Simulation summary

[HfF(OH)2(H2O)4]⁺(aq), pentagonal bipyramidal, singlet by ωB97M-V/SMD//B3LYP-D4 with no outer waters -> Wiberg bond index (WBI) between Hf and F 0.66, bond order between hafnium and coordinated OH⁻ from Wiberg analysis 0.82, minimum Hf–water Wiberg bond order 0.31, max Wiberg BO for Hf–aqua bonds 0.36